Relaxed structures from a DFT study of an ordered monolayer of the amine C6H7N (R-NH2 → RNH2*, R = phenyl) on bare monoclinic ZrO2(-111)

They can include metastable forms, forms that only their symmetry keeps from distorting, and reference structures, such as a clean host or a free molecule. Many lattices were held, and may come from another functional. Learned potentials proposed many of the starting structures, and made any amorphous part.

A slab (12 C, 14 H, 2 N, 24 O and 12 Zr atoms), relaxed in rev-vdW-DF2 with the first 12 atoms held:
64
Lattice="6.3199 3.705 0 -5.6504 3.705 0 0 0 36" pbc="T T F"
O -3.968 3.232 1
O 5.032 4.147 1.446
O -1.214 4.237 1.537
Zr -2.443 2.347 1.899
O 2.582 4.364 1.926
O 1.8 2.027 2.142
Zr 3.832 2.599 2.155
Zr 0.589 0.353 2.428
Zr 0.657 3.833 2.431
O 0.226 5.848 2.948
O -0.562 2.257 3.149
O -3.377 3.098 3.498
O 3.753 2.915 4.147
O 1.033 3.906 4.525
O 0.247 0.297 4.739
Zr -0.108 5.768 5.063
Zr -0.276 2.275 5.325
O -1.382 4.164 5.33
O -2.254 1.717 5.542
Zr -3.365 3.57 5.532
Zr 2.785 3.84 5.773
O 1.793 1.864 6.11
O 1.645 5.688 6.328
O 4.588 3.033 6.64
O -0.331 2.524 7.391
O -3.088 3.593 7.751
O 2.436 3.716 7.874
Zr 1.43 1.763 8.379
Zr 2.038 5.707 8.517
Zr 4.508 3.272 8.625
O 0.018 5.144 8.604
O -5.401 3.783 8.946
Zr -1.203 3.535 8.978
O -2.356 1.547 9.296
O -2.344 5.484 9.43
O 0.462 2.731 9.851
H 1.159 4.093 10.596
N 1.437 5.078 10.879
H 0.563 5.608 10.949
H -2.224 2.426 11.154
N -1.901 3.392 11.327
H -2.722 4.004 11.395
H 3.319 3.369 11.696
H 0.086 1.76 12
C 2.107 5.103 12.131
C 3.093 4.152 12.43
C -1.135 3.451 12.529
C -0.144 2.494 12.777
H 1.019 6.828 12.845
C 1.792 6.087 13.079
H -2.199 5.164 13.29
C -1.41 4.432 13.486
C 3.743 4.193 13.666
H 4.52 3.459 13.889
C 0.536 2.508 13.994
H 1.307 1.757 14.187
C 2.433 6.106 14.316
C 3.41 5.157 14.618
C -0.724 4.438 14.701
C 0.244 3.469 14.966
H -4.157 3.163 15.052
H -0.956 5.202 15.449
H 3.929 5.185 15.579
H 0.783 3.473 15.915

A slab (12 C, 14 H, 2 N, 24 O and 12 Zr atoms), relaxed in rev-vdW-DF2 with the first 12 atoms held:
64
Lattice="6.3199 3.705 0 -5.6504 3.705 0 0 0 36" pbc="T T F"
O -3.968 3.232 1
O 5.032 4.147 1.446
O -1.214 4.237 1.537
Zr -2.443 2.347 1.899
O 2.582 4.364 1.926
O 1.8 2.027 2.142
Zr 3.832 2.599 2.155
Zr 0.589 0.353 2.428
Zr 0.657 3.833 2.431
O 0.226 5.848 2.948
O -0.562 2.257 3.149
O -3.377 3.098 3.498
O 3.756 2.926 4.145
O 1.037 3.907 4.523
O 0.248 0.3 4.741
Zr -0.105 5.769 5.058
Zr -0.276 2.282 5.327
O -1.388 4.169 5.304
Zr -3.365 3.575 5.535
O -2.25 1.72 5.558
Zr 2.786 3.841 5.774
O 1.79 1.868 6.112
O 1.643 5.686 6.329
O 4.586 3.02 6.636
O -0.313 2.594 7.386
O -3.078 3.597 7.74
O 2.443 3.726 7.878
Zr 1.425 1.782 8.38
Zr 2.042 5.709 8.511
Zr 4.528 3.277 8.616
O 0.036 5.154 8.657
O -5.388 3.797 8.876
Zr -1.226 3.552 8.98
O -2.317 1.559 9.265
O -2.345 5.483 9.396
O 0.439 2.726 9.881
H 1.113 4.101 10.623
N 1.75 4.901 10.92
H -0.544 6.292 11.007
H -2.711 2.73 11.177
H 2.634 4.449 11.179
N -1.875 3.283 11.393
H 1.943 1.54 11.509
H -1.117 2.613 11.581
C 0.092 6.446 11.879
C 1.264 5.691 12.011
C -3.116 5.13 12.422
C -2.112 4.16 12.5
H 4.431 4.19 12.751
C 5.345 3.612 12.887
C 1.966 5.768 13.223
H 2.861 5.159 13.369
C 2.28 2.237 13.526
H 1.495 2.994 13.459
H -0.601 3.242 13.739
C -1.37 4.019 13.678
C 6.073 3.718 14.073
C 1.548 6.621 14.245
C 3.016 2.101 14.705
C -1.628 4.841 14.775
H -0.567 0.7 14.86
H -4.19 2.972 15.167
H 2.812 2.749 15.561
H -1.036 4.727 15.686

A slab (12 C, 14 H, 2 N, 24 O and 12 Zr atoms), relaxed in rev-vdW-DF2 with the first 12 atoms held:
64
Lattice="6.3199 3.705 0 -5.6504 3.705 0 0 0 36" pbc="T T F"
O -3.968 3.232 1
O 5.032 4.147 1.446
O -1.214 4.237 1.537
Zr -2.443 2.347 1.899
O 2.582 4.364 1.926
O 1.8 2.027 2.142
Zr 3.832 2.599 2.155
Zr 0.589 0.353 2.428
Zr 0.657 3.833 2.431
O 0.226 5.848 2.948
O -0.562 2.257 3.149
O -3.377 3.098 3.498
O 3.758 2.939 4.151
O 1.038 3.905 4.522
O 0.247 0.3 4.743
Zr -0.112 5.768 5.068
Zr -0.271 2.28 5.299
O -1.393 4.17 5.29
Zr -3.37 3.573 5.534
O -2.242 1.722 5.572
Zr 2.789 3.839 5.793
O 1.791 1.873 6.12
O 1.641 5.673 6.323
O 4.578 3.016 6.664
O -0.279 2.639 7.354
O -3.095 3.607 7.715
O 2.455 3.726 7.924
Zr 1.439 1.784 8.399
Zr 2.031 5.736 8.524
O 0.021 5.17 8.638
Zr 4.52 3.26 8.661
O -5.41 3.824 8.843
Zr -1.213 3.505 8.898
O -2.304 1.614 9.27
O -2.359 5.419 9.446
O 0.379 2.728 9.882
H 1.159 4.238 10.651
N 1.752 5.08 10.832
H 2.676 4.725 11.1
H -0.793 5.969 11.145
H 1.334 2.165 11.63
C 1.238 5.88 11.906
C -0.095 6.306 11.921
N 1.892 2.363 12.466
H -0.627 3.176 12.477
H 2.629 1.682 12.633
H -3.21 2.147 12.989
C 5.072 3.353 12.994
H 4.024 3.659 12.997
C 2.073 6.207 12.981
C -0.144 3.233 13.459
C 1.185 2.787 13.585
C -4.746 3.223 14.065
C 5.899 3.662 14.074
H -1.871 4.05 14.445
C -0.839 3.71 14.566
H -0.803 0.537 14.917
C 1.787 2.831 14.856
H -4.097 3.439 14.916
H 2.823 2.497 14.973
C -0.24 3.746 15.829
C 1.077 3.299 15.961
H -0.791 4.118 16.694
H 1.565 3.32 16.939

A slab (6 C, 7 H, 1 N, 24 O and 12 Zr atoms), relaxed in rev-vdW-DF2 with the first 12 atoms held:
50
Lattice="6.3199 3.705 0 -5.6504 3.705 0 0 0 36" pbc="T T F"
O -3.968 3.232 1
O 5.032 4.147 1.446
O -1.214 4.237 1.537
Zr -2.443 2.347 1.899
O 2.582 4.364 1.926
O 1.8 2.027 2.142
Zr 3.832 2.599 2.155
Zr 0.589 0.353 2.428
Zr 0.657 3.833 2.431
O 0.226 5.848 2.948
O -0.562 2.257 3.149
O -3.377 3.098 3.498
O 3.775 2.978 4.148
O 1.052 3.923 4.521
O 0.24 0.304 4.753
Zr -0.117 5.778 5.073
O -1.413 4.176 5.173
Zr -0.273 2.304 5.297
Zr -3.359 3.608 5.526
O -2.219 1.729 5.654
Zr 2.816 3.824 5.792
O 1.769 1.899 6.092
O 1.65 5.678 6.32
O 4.537 2.892 6.704
O -0.223 2.897 7.321
O -3.052 3.686 7.674
O 2.462 3.762 7.924
Zr 1.43 1.851 8.373
Zr 2.007 5.798 8.396
O 0.189 0.192 8.505
Zr 4.485 3.322 8.758
Zr -1.21 3.58 8.917
O 0.112 5.251 8.985
O -2.445 1.731 9.289
O -2.381 5.445 9.452
O 0.259 2.564 9.872
H -0.68 1.058 10.817
N 5.215 3.841 11.04
H -4.138 4.239 11.359
H 4.332 3.982 11.542
C 0.464 6.679 11.716
C -4.49 3.285 11.767
H -1.063 5.234 12.207
C 0.002 5.48 12.277
C -3.601 2.404 12.393
H -2.54 2.664 12.445
C 0.896 4.608 12.891
C 2.259 4.919 12.957
H 0.529 3.671 13.317
H 2.949 4.242 13.467

A slab (6 C, 7 H, 1 N, 24 O and 12 Zr atoms), relaxed in rev-vdW-DF2 with the first 12 atoms held:
50
Lattice="6.3199 3.705 0 -5.6504 3.705 0 0 0 36" pbc="T T F"
O -3.968 3.232 1
O 5.032 4.147 1.446
O -1.214 4.237 1.537
Zr -2.443 2.347 1.899
O 2.582 4.364 1.926
O 1.8 2.027 2.142
Zr 3.832 2.599 2.155
Zr 0.589 0.353 2.428
Zr 0.657 3.833 2.431
O 0.226 5.848 2.948
O -0.562 2.257 3.149
O -3.377 3.098 3.498
O 3.759 2.937 4.151
O 1.038 3.906 4.521
O 0.247 0.299 4.743
Zr -0.113 5.769 5.07
Zr -0.27 2.28 5.299
O -1.393 4.17 5.286
Zr -3.367 3.578 5.535
O -2.242 1.72 5.575
Zr 2.792 3.835 5.793
O 1.789 1.876 6.117
O 1.642 5.67 6.322
O 4.574 3.007 6.672
O -0.28 2.647 7.352
O -3.098 3.607 7.708
O 2.457 3.728 7.925
Zr 1.427 1.793 8.418
Zr 2.031 5.737 8.495
Zr 4.511 3.257 8.678
O 0.024 5.181 8.652
O -5.417 3.83 8.837
Zr -1.209 3.513 8.896
O -2.322 1.623 9.288
O -2.365 5.412 9.44
O 0.384 2.757 9.881
H 1.263 4.255 10.764
N 1.725 5.184 10.869
H 2.694 5.08 11.189
H -0.859 4.995 11.555
C 0.975 6.135 11.613
H -3.684 3.802 11.828
C -0.392 5.937 11.843
C -4.746 3.627 12.031
C 4.496 3.229 12.461
C 0.141 0.909 12.649
H 3.431 3.051 12.637
H 0.616 1.848 12.942
C 5.092 4.425 12.864
H -1.821 1.497 13.353

A slab (6 C, 7 H, 1 N, 24 O and 12 Zr atoms), relaxed in rev-vdW-DF2 with the first 12 atoms held:
50
Lattice="6.3199 3.705 0 -5.6504 3.705 0 0 0 36" pbc="T T F"
O -3.968 3.232 1
O 5.032 4.147 1.446
O -1.214 4.237 1.537
Zr -2.443 2.347 1.899
O 2.582 4.364 1.926
O 1.8 2.027 2.142
Zr 3.832 2.599 2.155
Zr 0.589 0.353 2.428
Zr 0.657 3.833 2.431
O 0.226 5.848 2.948
O -0.562 2.257 3.149
O -3.377 3.098 3.498
O 3.759 2.938 4.151
O 1.038 3.909 4.52
O 0.243 0.297 4.743
Zr -0.111 5.768 5.064
Zr -0.274 2.28 5.306
O -1.392 4.17 5.29
Zr -3.369 3.581 5.535
O -2.245 1.722 5.581
Zr 2.787 3.832 5.79
O 1.785 1.877 6.106
O 1.64 5.673 6.325
O 4.579 3.01 6.665
O -0.279 2.638 7.365
O -3.114 3.63 7.712
O 2.442 3.708 7.916
Zr 1.425 1.788 8.427
Zr 2.035 5.733 8.487
Zr 4.506 3.257 8.659
O 0.024 5.172 8.654
Zr -1.214 3.506 8.92
O -5.415 3.814 8.906
O -2.313 1.615 9.195
O -2.355 5.419 9.462
O 0.382 2.744 9.895
H 1.2 4.227 10.719
N 1.662 5.157 10.851
H 0.963 5.852 11.134
H 2.988 2.983 11.641
C 2.79 5.133 11.719
H -3.485 3.578 11.958
C 3.426 3.919 12.004
C -2.983 2.63 12.186
C 4.623 3.919 12.726
C -1.788 2.617 12.905
H -0.54 6.672 12.959
C -1.131 1.412 13.169
H -1.361 3.559 13.258
H -0.191 1.407 13.723
